Simulation summary

β-MnO2 [P42/mnm, tetragonal]; r2SCAN meta-GGA; computed band gap E_g: 1.03 eV [observed: band gap = 0.26 eV (β)]
Tl2InTaS5 [Pc]; r2SCAN meta-GGA; computed band gap E_g: 0.74 eV
tetragonal Cu2Mn2WTe6 [P-421m, tetragonal]; HSE06 hybrid DFT; computed band gap E_g: 1.30 eV
SrCrTiO6 [P-1]; r2SCAN meta-GGA; computed band gap E_g: 2.45 eV